Crystal & Space group & Method & Remark & Mixing energy relative to Cr$_{3}$Mo$_{3}$Ge$_{2}$ and V$_{3}$Cr$_{3}$Ge$_{2}$ in the R32 structure [meV per atom] \\
\hline
triclinic Mo$_{3}$Cr$_{6}$V$_{3}$Ge$_{4}$ & No. 1 & MS0 & doubtful: it includes the strain energy of another functional's geometry & -3.848 \\